In experiments on the (110) surface of GaAs (F-43m), the electron affinity is 4.05 eV (single crystal, (110) face, cleaved surface). At the r2SCAN level, the (110) face of zinc blende GaAs (18.4 Å thick film) shows an E_vac − E_CBM of 3.98 eV.

According to LDA, VBC (No. 187) has an a of 2.755 Å and a c lattice constant of 3.338 Å.